First-principles data

r²SCAN predicts that tetragonal Ti2Ni2Rh2GaAl (space group P-4m2) has a bulk modulus of 196 GPa.
r²SCAN predicts that tetragonal HfZrPt4Zn2 (space group P4/mmm) has a number of electrons in occupied 5d states per Hf atom of 3.2, a DOS-weighted average of E − EF over occupied Hf 5d states of -3.89 eV, a number of electrons in occupied 4d states per Zr atom of 3.2, a DOS-weighted average of E − EF over occupied Zr 4d states of -3.58 eV, a number of electrons in occupied 5d states per Pt atom of 9.0 and a DOS-weighted average of E − EF over occupied Pt 5d states of -4.40 eV.
r2SCAN+U predicts that triclinic CaMn2(P2O7)2 (space group P1) has an asymptotic Curie temperature of 13 K.
r²SCAN gives hexagonal Rb3MnH8 (space group P63mc) a first-neighbor distance r(Mn–H) of 1.56 Å and a first-neighbor distance r(Rb–H) of 2.86 Å.
r²SCAN gives La5Ga2Te (space group I4/mcm) a saturation magnetization of 0.059 T and a spin polarization at EF of 10 %.
r2SCAN+U+rVV10 predicts that monoclinic KMoOCl4 (space group P21/c) has a distance to the convex hull of 0.0 meV atom⁻¹ and a D_calc of 2.88 g/cm3.
r2SCAN+rVV10 gives orthorhombic Na2LiInSb2 (space group Ibam) a distance to the convex hull of 0.0 meV atom⁻¹, a crystal binding energy relative to isolated atoms of 2.56 eV atom⁻¹, a D_calc of 4.24 g/cm3 and a formation enthalpy with spin-orbit coupling of -0.542 eV atom⁻¹.
r2SCAN+rVV10 predicts that rhombohedral Ba3ScUS6 (space group R-3c) has a magnitude of the Sc quadrupole coupling constant of 9.13 MHz, a highest-frequency Sc NQR line of 1.95 MHz, a Vzz at the S nucleus of -0.83 ×10²¹ V/m², a (Vxx − Vyy)/Vzz at the S site of 0.36, a magnitude of the S quadrupole coupling constant of 1.39 MHz and a highest-frequency S NQR line of 0.711 MHz.